Simulation summary

compound & symmetry & system & functional & remark & result \\
\hline
HgGeSe & P3m1 & electrons & r²SCAN + spin-orbit coupling & The undoped crystal's own electrons and holes change the coefficient by 10 μV/K or more up to 10¹⁹ per cm³ at 300 K, up to 10¹⁹ at 600 K and up to 10²⁰ at 900 K, and the second set's often at heavier doping and lower temperature too. Those values hang on the gap, and on giving electrons and holes the same relaxation time. r2SCAN usually makes a gap too narrow. HSE06 gives these bands a gap of 0.20 eV & thermoelectric power at 600 K and a carrier density of 1e+18 cm⁻³ -49 uV/K; thermoelectric power at 600 K and a carrier density of 1e+19 cm⁻³ -103 uV/K; thermoelectric power at 600 K and a carrier density of 1e+20 cm⁻³ -150 uV/K; thermoelectric power at 600 K and a carrier density of 1e+21 cm⁻³ -60 uV/K \\
Sr4Ba3O7 & Immm, No. 71 & free holes & r²SCAN + spin-orbit coupling & - & thermoelectric power at 900 K and a carrier density of 1e+18 cm⁻³ 819 uV/K; thermoelectric power at 900 K and a carrier density of 1e+19 cm⁻³ 621 uV/K; thermoelectric power at 900 K and a carrier density of 1e+20 cm⁻³ 424 uV/K; thermoelectric power at 900 K and a carrier density of 1e+21 cm⁻³ 233 uV/K \\